Calculated properties

amorphous indium gallium oxide with an atomic In:Ga ratio of 2:1, O atom (neighbours In at 2.08 Å (which has 5 O), In at 2.13 Å (6 O), In at 2.27 Å (6 O), In at 2.47 Å (7 O)), quenched sample no. 8, free of defects by HSE06 ΔSCF on r²SCAN geometries (remark: not checked against measurements; a learned potential made the glass) → O 1s binding energy relative to the average for oxygen in the defect-free film -0.12 eV
rock-salt MgO, substitutional B on the Mg site next to an O vacancy, charge +1, atom: O with 1 B at 1.43 Å and 4 Mg at 2.15 to 2.25 Å, 1.4 Å from the defect by HSE06 ΔSCF on r²SCAN geometries (remark: such values missed their lab check) → ΔBE(O 1s) vs. defect-free bulk 1.94 eV
a-HfO2/a-In3GaZn2O8 stack, O atom (bonded to 1 H at 0.97 Å, 1 Ga at 1.90 Å and 1 In at 2.21 Å; bonded to the added H; 6.3 Å into the amorphous In3GaZn2O8 from the interface) at W on In's site with added H (charge +4; 4.5 Å into the amorphous In3GaZn2O8 from the interface) in a stack by r²SCAN ΔSCF on HSE06 geometries (remark: atoms' shifts narrowly missed their lab check; one small model of the interface; includes a wider rearrangement of the stack) → O 1s BE shift (reference: mean peak position inside the amorphous In3GaZn2O8, defect absent) 2.67 eV
amorphous Al2O3 between Mo(110) electrodes with 6.2 more O per nm², O atom (bonded to 3 Al at 1.76 to 1.83 Å; 2.5 Å from the defect's centre; 3.3 Å into the amorphous Al2O3 from the electrode's outer plane) at an O vacancy (3.7 Å into the amorphous Al2O3 from the electrode's outer plane) in a stack by LAK ΔSCF on r²SCAN geometries (remark: atoms' shifts narrowly missed their lab check; one small model of the interface; the stack has a lower, rebuilt form; the shift's zero is unsure by a few tenths of an eV) → ΔBE(O 1s) vs. the defect-free a-Al2O3 average at 3–5.5 Å from the metal 0.17 eV
monoclinic Ga2O3, substitutional In on the Ga site next to substitutional Mg on the Ga site, charge -1, on the Ga site with 6 O at 1.94 to 2.07 Å, atom: O with 2 Ga at 1.84 to 2.01 Å, 1 Mg at 2.07 Å and 1 In at 2.17 Å, 2.1 Å from the defect by PBEsol ΔSCF on r²SCAN geometries (remark: such values missed their lab check) → O 1s binding energy shift with respect to the corresponding site in the pristine bulk -0.70 eV, O 1s XPS chemical shift vs. the mean of all oxygen sites in the defect-free crystal -0.59 eV
amorphous Al2O3 on amorphous InGaZnO4, O atom (bonded to 3 Al at 1.77 to 2.00 Å; 2.2 Å from the defect's centre; 5.4 Å into the amorphous Al2O3 from the other interface) at an O vacancy (charge +2; 5.1 Å into the amorphous Al2O3 from the interface) in a stack by HSE06 ΔSCF (remark: atoms' shifts narrowly missed their lab check; one small model of the interface; includes a wider rearrangement of the stack) → O 1s BE shift (reference: mean peak position inside the amorphous Al2O3, defect absent) 1.13 eV
amorphous Ga-Zn oxide (Ga:Zn = 1:1), O atom (neighbours Ga at 1.81 Å (which has 4 O), Zn at 1.98 Å (4 O), Zn at 2.01 Å (4 O); 3.98 Å from the defect) at interstitial H (charge -1; as H on metal; nearest metals Zn at 1.6 Å, Zn at 2.0 Å, Zn at 3.2 Å, Ga at 3.2 Å and Zn at 3.5 Å) by LAK ΔSCF on r²SCAN geometries (remark: not checked against measurements; a learned potential made the glass; usually not the lowest form at this charge; without the cell's charged background, about 0.2 eV higher per unit of positive charge) → O 1s binding energy relative to the average for oxygen in the defect-free film -0.55 eV
Ti3AlC(001)–amorphous HfO2–Ti3AlC(001) junction, added O atom (bonded to 1 Al at 1.84 Å and 4 Ti at 2.03 to 2.08 Å; 4.0 Å into the electrode from the electrode's outer plane) at interstitial O (4.0 Å into the electrode from the electrode's outer plane) in a stack by LAK ΔSCF on r²SCAN geometries (remark: atoms' shifts narrowly missed their lab check; one small model of the interface; the stack's own moments are left out; the shift's zero is unsure by a few tenths of an eV; includes this model's interface dipole) → ΔBE(O 1s) vs. the defect-free a-HfO2 average at 3–5.5 Å from the metal 0.08 eV
hydroxyl-covered monoclinic ZrO2(-111) with a bridging OH density of 4.5 × 10¹⁴ cm⁻², O atom (in C3H9NOZr; bonded to H and Zr, and to Zr of the surface) of the adsorbed product of the step (O)2Zr(NEtMe)2* + H2O → (O)2Zr(NEtMe)(OH)* + HNEtMe (earlier: Zr(NEtMe)4 binds at O-H and loses NEtMe as HNEtMe, then the grafted group loses NEtMe as HNEtMe to another O-H), coverage 0.75 × 10¹⁴ cm⁻² by r²SCAN ΔSCF on r²SCAN+rVV10 geometries (remark: not checked against measurements; the product may have lower forms) → O 1s BE shift from O with 2 bonded H neighbors in H2O vapor -3.96 eV, O 1s CLS in the initial-state approximation, relative to O bonded to 2 H in an isolated H2O molecule -0.65 eV, screening term in ΔEB(O 1s) relative to O bound to 2 H in H2O(g) -3.31 eV
amorphous indium gallium oxide with an atomic In:Ga ratio of 1:1, O atom (neighbours Ga at 1.87 Å (which has 4 O), In at 2.00 Å (4 O), In at 2.25 Å (5 O); 2.16 Å from the defect) at an O vacancy (charge +2; the missing O was bonded to 3 In and 1 Ga; nearest metals In at 2.3 Å, Ga at 2.4 Å, In at 2.6 Å, In at 2.8 Å and In at 3.8 Å) by HSE06 ΔSCF on r²SCAN geometries (remark: not checked against measurements; a learned potential made the glass; without the cell's charged background, about 0.2 eV higher per unit of positive charge) → O 1s binding energy relative to the average for oxygen in the defect-free film 0.62 eV
amorphous indium zinc oxide with an atomic In:Zn ratio of 5:1, O atom (neighbours In at 2.12 Å (which has 5 O), In at 2.19 Å (4 O), In at 2.33 Å (5 O), Zn at 2.37 Å (4 O); 2.43 Å from the defect) at an O vacancy (charge +2; the missing O was bonded to 3 In; nearest metals In at 2.3 Å, In at 2.5 Å, In at 2.8 Å, In at 3.2 Å and In at 3.2 Å) by LAK ΔSCF on r²SCAN geometries (remark: not checked against measurements; a learned potential made the glass; without the cell's charged background, about 0.2 eV higher per unit of positive charge) → O 1s binding energy relative to the average for oxygen in the defect-free film 1.10 eV
amorphous Al2O3 layer on beta-Ga2O3(-201), O atom (bonded to 3 Al at 1.77 to 1.92 Å; 3.2 Å from the defect's centre; 3.2 Å into the amorphous Al2O3 from the interface) at an O vacancy with added H (charge +1; 0.9 Å into the amorphous Al2O3 from the interface) in a stack by r²SCAN ΔSCF on HSE06 geometries (remark: atoms' shifts narrowly missed their lab check; one small model of the interface; the glass has partly ordered; includes this model's interface dipole) → O 1s CLS vs. the mean O 1s line in pristine β-Ga2O3 0.56 eV
amorphous oxide with a metal composition of In:Ga:Zn = 1:3:2, O atom (neighbours Ga at 1.87 Å (which has 4 O), Zn at 1.88 Å (3 O), In at 2.07 Å (5 O); 3.83 Å from the defect) at an O vacancy (charge 0; the missing O was bonded to 2 In, 1 Ga and 1 Zn; nearest metals In at 1.8 Å, Zn at 1.9 Å, In at 2.3 Å, Zn at 3.2 Å and Ga at 3.2 Å) by HSE06 ΔSCF on r²SCAN geometries (remark: not checked against measurements; a learned potential made the glass; includes a lasting rearrangement of the glass) → O 1s binding energy relative to the average for oxygen in the defect-free film -0.36 eV
hexagonal La2O3 in P-3m1, Al on La's site next to a vacancy of O, charge 0, on the O site with 4 La at 2.37 to 2.45 Å, atom: O with 1 Al at 1.84 Å and 3 La at 2.49 to 2.57 Å, 1.8 Å from the defect by HSE06 ΔSCF on r²SCAN geometries (remark: such values missed their lab check) → O 1s binding energy shift with respect to the corresponding site in the pristine bulk 0.15 eV, O 1s XPS chemical shift vs. the mean of all oxygen sites in the defect-free crystal 0.28 eV
amorphous oxide with a metal composition of In:Ga:Zn = 5:1:6, O atom (neighbours Zn at 1.93 Å (which has 4 O), In at 2.13 Å (6 O), In at 2.20 Å (5 O); 2.59 Å from the defect) at interstitial H (charge -1; as H on metal; nearest metals In at 1.9 Å, In at 2.1 Å, Zn at 2.7 Å, Zn at 2.9 Å and In at 3.1 Å) by LAK ΔSCF on r²SCAN geometries (remark: not checked against measurements; a learned potential made the glass; usually not the lowest form at this charge; without the cell's charged background, about 0.2 eV higher per unit of positive charge) → O 1s binding energy relative to the average for oxygen in the defect-free film -0.92 eV
hydroxylated anatase TiO2(001) at a terminal OH coverage of 4.7 nm⁻², O atom (bonded to C and Hf, and to Ti of the surface; one of 3 alike) of intact adsorbed Hf(OMe)4, coverage 0.78 × 10¹⁴ cm⁻² by r²SCAN ΔSCF on r²SCAN+rVV10 geometries (remark: not checked against measurements; the real surface's full reconstruction is left out) → O 1s BE shift (ref. O bound to C and Hf in Hf(OMe)4 vapor) 0.33 eV, initial-state part of the O 1s shift (relative to O bonded to C and Hf in gaseous Hf(OMe)4) 1.91 eV, final-state (screening) part of the O 1s shift (relative to O bonded to C and Hf in gaseous Hf(OMe)4) -1.58 eV
zircon-type HfSiO4, Si-on-Hf antisite defect next to a Si-on-Hf antisite defect, charge -2, atom: O with 1 Si at 1.58 Å and 1 Hf at 2.06 Å, 2.2 Å from the defect by PBEsol ΔSCF on r²SCAN geometries (remark: such values missed their lab check) → ΔBE(O 1s) vs. defect-free bulk -1.87 eV
SiO2 on polar-face GaN, O atom (bonded to 2 Si at 1.60 to 1.64 Å with an angle of 156°; 2.4 Å from the defect's centre; 1.5 Å into the amorphous SiO2 from the interface at the N face (000-1) of GaN) at interstitial H (charge +1; 0.1 Å into the amorphous SiO2 from the interface at the N face (000-1) of GaN) in a stack by PBEsol ΔSCF on HSE06 geometries (remark: atoms' shifts narrowly missed their lab check; one small model of the interface) → O 1s BE shift (reference: mean peak position inside the amorphous SiO2, defect absent) 0.97 eV, initial-state contribution to the O 1s core-level shift relative to the mean line position inside defect-free amorphous SiO2 1.46 eV, final-state relaxation component of the oxygen 1s photoemission shift from the average line inside the amorphous SiO2 before the defect is introduced -0.49 eV
a-InGaZnO4 (cooling rate 3 K/ps), hydroxyl's O at interstitial H (charge -1; with two electrons trapped on metals) by r²SCAN ΔSCF (remark: a learned potential made the glass; without the cell's charged background, about 0.2 eV higher per unit of positive charge; some sites may ionize in a larger cell; some sites aren't minima in HSE06; most sites include a lasting rearrangement of the glass; most sites are probably less stable than at charge +1) → O 1s XPS binding energy shift from the oxygen average of the defect-free film, mean of the 4 sites coordinated to 1 In and 1 Zn 0.31 eV
HfO2/Si(001), O atom (bonded to 2 Si at 1.68 to 1.69 Å and 1 Hf at 2.72 Å; 4.3 Å from the defect's centre; 0.4 Å into the amorphous HfO2 from the interface) at a Si dangling bond (backed by three Si) with N in place of the Si (charge 0; 1.0 Å into the Si from the interface) in a stack by r²SCAN ΔSCF on HSE06 geometries (remark: atoms' shifts narrowly missed their lab check; one small model of the interface) → O 1s binding energy shift with respect to the same atom without the defect 0.01 eV
amorphous In-Ga oxide (In:Ga = 1:2), O atom (of a hydroxyl; neighbours Ga at 1.85 Å (which has 4 O), In at 2.35 Å (6 O), In at 2.49 Å (6 O); H at 1.013 Å; 1.01 Å from the defect) at interstitial H (charge +1; as a hydroxyl; nearest metals Ga at 2.4 Å, In at 2.8 Å, Ga at 2.8 Å, In at 3.0 Å and Ga at 3.1 Å) by r²SCAN ΔSCF (remark: a learned potential made the glass; without the cell's charged background, about 0.2 eV higher per unit of positive charge) → O 1s binding energy relative to the average for oxygen in the defect-free film 1.23 eV
(101) face of alpha-cristobalite (SiO2) bearing 4.9 silicon-bonded CH3 groups per square nanometer, O atom (in O4Ru; bonded to Ru, and to C of the surface) of reacted RuO4 (turned into CH3O4Ru (with CH3 from the slab, on Si)), coverage 0.61 × 10¹⁴ cm⁻² by r²SCAN ΔSCF on r²SCAN+rVV10 geometries (remark: not checked against measurements; other products may be lower; less sure, as electrons probably drifted into a level that the hole pulls down) → EB(O 1s) − EB(O 1s, O bonded to Ru in RuO4 gas) -1.68 eV, final-state contribution to the O 1s core-level shift relative to O bonded to Ru in gas-phase RuO4 -0.58 eV
amine-functionalized monoclinic HfO2(001) bearing 3.8 bridging NH2 and 3.8 bridging OH groups per square nanometer, O atom (bonded to C, and to Hf of the surface; accepting an H bond from N) of intact adsorbed CO2, coverage 0.95 × 10¹⁴ cm⁻² by HSE06 ΔSCF on r²SCAN+rVV10 geometries (remark: not checked against measurements; the surface is metastable, as it has a lower form; at best metastable, as a reacted form is lower) → EB(O 1s) − EB(O 1s, O bonded to C in CO2 gas) -5.58 eV
amorphous oxide with a metal composition of In:Ga:Zn = 10:1:1, O atom (neighbours Ga at 1.89 Å (which has 3 O), In at 2.14 Å (5 O), In at 2.29 Å (5 O), In at 2.29 Å (6 O); 2.27 Å from the defect) at an O vacancy (charge 0; the missing O was bonded to 2 In and 1 Ga; nearest metals Ga at 1.5 Å, In at 1.6 Å, In at 2.3 Å, In at 3.2 Å and In at 3.5 Å) by r²SCAN ΔSCF (remark: not checked against measurements; a learned potential made the glass) → O 1s binding energy relative to the average for oxygen in the defect-free film 0.66 eV